Simulation summary

| formula | space group | system | functional | remark | result |
|---|---|---|---|---|---|
| amorphous InGaZnO4 | - | In atom (bonded to 5 O; to 4 O without the defect; 2.40 Å from the defect) at interstitial H (charge +1; as a hydroxyl; nearest metals In at 2.4 Å, In at 2.7 Å, Zn at 2.8 Å, Ga at 2.8 Å and In at 2.9 Å) | LAK on r²SCAN geometries | such values missed their lab check, which had only other elements; a learned potential made the glass | C_Q (e²qQ/h) of ¹¹⁵In -186 MHz |
| clean ruthenium (0001) surface | - | reaction HfCl4 → HfCl3* + Cl* at a full inhibitor layer of CF3COOH (bound by CF3COOH → C2O2F3* + ½ H2; 6.3 per nm²), less one molecule per cell,, 1.57 nm² supercell, gas pressure 10 Pa | transition-state theory on rev-vdW-DF2//r²SCAN+rVV10 | not checked against measurements; from a constrained structure, not a true saddle; includes a rearrangement of the surface; the inhibitors move aside, over an unknown barrier; the top may be a constrained point on the way into the layer; with estimated vibrations | log10 of the site-normalized net reaction rate in s⁻¹ at 150 °C, with competing channels neglected -11.3; log10 of the site-normalized net reaction rate in s⁻¹ at 250 °C, with competing channels neglected -9.1; log10 of the site-normalized net reaction rate in s⁻¹ at 350 °C, with competing channels neglected -7.6 |
| OH-terminated amorphous SiO2 (4.1 OH nm⁻²) | - | band of the rock of SiH2 bonded to I and O (mixed with the skeletal bend at SiH2 bonded to I and O; twist of SiH2 bonded to I and O; one mode per cell) at the reacting site after the step O-H* + SiH2I2 → O-SiH2I* + HI, cell covering 1.5 square nanometres | rev-vdW-DF2 | not checked against measurements; one small patch, and a learned potential made the glass; the product may have lower forms | per-cell infrared absorption intensity for light polarized normal to the surface 3.2 km/mol |
| zinc blende gallium(III) arsenide | #216 | Li interstitial (Li_i), charge +1, atom: As with 4 Ga at 2.48 to 2.50 Å and 1 Li at 2.50 Å, 2.5 Å from the defect | PBEsol ΔSCF on r²SCAN geometries | such values missed their lab check; one k-point can split like atoms by about 0.3 eV | As 3d core-level binding energy shift from the defect-free crystal 0.32 eV |
| Si(100) 2×1 with both atoms of every dimer bearing one H | - | etch step (*O)(*Si)(*SiH)SiH + F2(g) → (*O)(*Si)SiHF + *SiHF (F2 breaking the Si-Si dimer bond; O inserted in one of its back bonds), simulation cell with a 1.18 nm² cross-section parallel to the surface | r²SCAN+rVV10 | - | length of the new Si-F bond in the product (shorter of two) 1.59 Å; length of the new Si-F bond in the product (longer of two) 1.61 Å |
| H at the Σ11 (113)[1-10] symmetric tilt grain boundary in fcc Ir | - | solute coverage 1.17 atoms/nm² | PBEsol | the same calculation in r2SCAN missed its lab check | E_seg at the most stable site (reference: most stable site in bulk Ir, negative = bound) -0.38 eV |
| Ti8C5 | R-3m | r2SCAN structure | r2SCAN | - | ballistic conductance per unit area across the (0001) plane 0.214 ×10¹⁵ S/m²; ballistic conductance per unit area across the (10-10) plane 0.235 ×10¹⁵ S/m²; ballistic conductance per unit area across the (11-20) plane 0.228 ×10¹⁵ S/m²; ballistic conductance per unit area across the (10-11) plane 0.236 ×10¹⁵ S/m² |
| a-HfO2 with a surface OH coverage of 6.7 per nm² | - | reaction Hf(NEtMe)4 → HfC12H32N4(H)* (in which the surface's O-H bond parts, with what it took from the surface in brackets; Hf(NEtMe)4 = tetrakis(ethylmethylamido)hafnium) at a full inhibitor layer of acetic acid (bound by AcOH + OH* → C2H3O2* + H2O; 6.7 per nm²), less one molecule per cell,, cell footprint 1.19 nm² | r²SCAN+rVV10 | one patch of a glass that a learned potential made | qB(reacting O, TS) from Bader charge analysis -1.31 e; qB(reacting H, TS) from Bader charge analysis 0.58 e; qB(reacting Hf, TS) from Bader charge analysis 2.50 e; qB(reacting N, TS) from Bader charge analysis -1.18 e |
| Ge dangling bond with two Ge and one O back bonds near the Ge(001)/GeO2 interface | - | 0.9 Å into the Ge from interface 1, total charge 0, reaction: Ge-H → bare Ge + H in a nearby bond | r2SCAN | one path at one site in one model; more than one step, with one saddle converged; only H's modes are counted; not checked against measurements | ZPE correction to the forward barrier (H) -0.068 eV; ZPE correction to the forward barrier (D) -0.048 eV; change in reverse barrier height due to zero-point energy, H case -0.040 eV; change in reverse barrier height due to zero-point energy, D case -0.029 eV; reaction-energy shift from zero-point motion for ¹H -0.028 eV; ZPE correction to the reaction energy (D) -0.020 eV |
| fourth transition state in the aqueous cleavage of the Si-N bond of Si(NH2)3-N(CH3)2 (a cluster model of SiCN) by water (helped by H3PO4) | - | 3 further explicit waters, etchant at 1 mol/L, associative path; at this point: Si-O breaks | ωB97M-V/SMD//B3LYP-D4 | - | Wiberg bond order (WBO) of the silicon–nitrogen bond to the leaving group 0.48; IAO partial charge of the central Si 1.72 e; charge of the departing N atom in the intrinsic atomic orbital basis -0.47 e |
| the reaction cyclo[CCHCH(O)CHCHCH]* → cyclo[CCCH(O)CHCHCH]* + H* on Mo(110) | - | - | r²SCAN+rVV10//rev-vdW-DF2 | not checked against measurements | reaction energy for separately adsorbed reactants and products -0.18 eV |
| gas-phase ionizing electron–CF3CH2OCF2CHF2 collision yielding CHF2CF2O + CF3CH2⁺ + 2e (fragment ion rearranged) | - | parent molecule: 1,1,2,2-tetrafluoroethyl 2,2,2-trifluoroethyl ether | r²SCAN-D4//ωB97X-D3(BJ) | - | 0 K thermochemical threshold energy 12.54 eV |